Cl diffusing interstitially in titanium aluminide (TiAl) (space group P4/mmm) (at the highest saddle for 3D diffusion, Cl coordinated by 3 Al and 3 Ti, host Al/Ti displaced off lattice sites) was studied in r2SCAN meta-GGA (remark: run without spin, though r2SCAN would give the crystal moments), where its partial charge on chlorine from Bader analysis equals -1.38 e and its Bader atomic volume of chlorine equals 17.8 Å3.
Ta replacing Al (Ta_Al) in normal spinel magnesium aluminum oxide was studied in G₀W₀@r2SCAN + r2SCAN relaxation energies (remark: spin-orbit coupling matters here, and is left out; less sure for a partly filled d or f shell; the host's gap may be too narrow; not converged with the cell's size; not checked against measurements), where its (2+/+) defect level above the top of the valence band equals 4.81 eV.